DFT results

We ran r2SCAN+rVV10 on CaMgCdCl₆ (space group P3̄1c) and found that its hull distance is 12 meV/atom, its E_coh is 3.61 eV/atom and its density ρ is 2.97 g cm⁻³. When Sr₂CeZrO₆ (space group P2₁/c) is calculated with r2SCAN, the Vzz(Sr) is -5.18 ×10²¹ V/m², the (Vxx − Vyy)/Vzz at the Sr site is 0.11, the modulus of the strontium nuclear quadrupole coupling e²Qq/h is 38.2 MHz, the highest NQR transition frequency for Sr is 6.37 MHz, the Vzz(Ce) is 4.29 ×10²¹ V/m² and the (Vxx − Vyy)/Vzz at the Ce site is 0.08.